Formula & Symmetry & Method & Remark & Energy of mixing ΔE$_{mix}$ (reference states: PtSi and PtGe, both in space group Pnma) [meV atom⁻¹] \\
\hline
Pt$_4$SiGe$_3$ & Pm & GGA-PBE & doubtful: it includes the strain energy of another functional's geometry & 4.451 \\